Calculated properties

We ran r²SCAN+rVV10 with HSE06 band edges on F-43m CdS(110) on Immm Sr2PdO3(001) and found that its valence band offset (CdS relative to Sr2PdO3) is -0.70 eV and its conduction band offset (CdS relative to Sr2PdO3) is -0.62 eV.

When I-42d ZnSnP2(110) on F-43m InP(110) is calculated with r²SCAN+rVV10, the interface separation work (W_sep) is 1.73 J/m^2, the shortest interfacial contact distance is 2.36 Å and the dipole-induced energy shift at the interface is 0.14 eV.

When amorphous TiO2 on monolayer WSe2 is calculated with r²SCAN with hybrid band edges (remark: a learned potential made the glass; this method failed its lab check), the conduction band offset (barrier for electrons) is -0.404 eV and the valence band offset (barrier for holes) is 3.302 eV.

We ran r²SCAN+rVV10 on P2_13 ZrOS(100) covered by Fm-3m ScSb(100) (remark: this method failed a lab check: work of separation) and found that its interface separation energy is 1.48 J/m^2.

We ran r²SCAN+rVV10 with HSE06 band edges on Pm-3m ZrIr3(100) on a P-4m2 HgCdTe2(001) [zincblende (100)] substrate (remark: this method failed a lab check: a barrier's change between two metals on one substrate) and found that its Schottky barrier to the conduction band is -0.26 eV and its Schottky barrier to the valence band is 0.69 eV.

When R-3m PtCoO2(0001) on a Cmce FeSi2(201) substrate is calculated with r²SCAN+rVV10 with HSE06 band edges (remark: this method failed a lab check: a barrier's change between two metals on one substrate), the Schottky barrier to the conduction band is 1.09 eV and the Schottky barrier to the valence band is 0.53 eV.

We ran r²SCAN+rVV10 on Ni(111) on TaN(10−11) (ε-TaN structure) and found that its work of interfacial separation per unit area is 3.62 J/m^2, its work of adhesion (capped at twice the metal surface energy) is 3.62 J/m^2, its contact angle (CA) is 62 ° and its interface distance d_int is 1.49 Å.

We ran r2SCAN on platinum substitution for nickel at the NiSi(100)/Si(111) interface (0.65×10¹⁴ cm⁻²) (remark: an idealized interface; this method failed its lab check) and found that its electron Schottky barrier height shift, doped minus undoped is 0.00 eV.

When AlF3(01−12) with a Rh(111) overlayer is calculated with r²SCAN+rVV10, the interface distance d_int is 2.15 Å.

When P2/c ScNbO4(11-1) on P2_1/c HfO2(11-1) is calculated with r²SCAN+rVV10 with HSE06 band edges, the valence band offset (ScNbO4 relative to HfO2) is -0.47 eV and the conduction band offset (ScNbO4 relative to HfO2) is -1.00 eV.

We ran r2SCAN on Al in place of Ga at the interface of Au(001) on GaAs(001) (1.56×10¹⁴ per cm²) (remark: an idealized interface; this method failed its lab check on Si and Ge) and found that its energy at the Ga site in bulk GaAs relative to the main interface site is 0.14 eV, its energy at the Ga site in the seventh atomic layer of GaAs relative to the main interface site is 0.14 eV, its relative energy ΔE at the substitutional Ga site in the third atomic layer of GaAs (main interface site taken as zero) is 0.15 eV and its energy change on moving the impurity from the main interface site to the Ga site in the first atomic layer of GaAs is 0.00 eV.

When Pbca HfO2(001) on I4/mmm Ba2ZrS4(001) is calculated with r²SCAN+rVV10, the interface separation energy is 1.00 J/m^2, the shortest interfacial contact distance is 2.54 Å and the dipole-induced potential shift at the interface is 3.05 eV.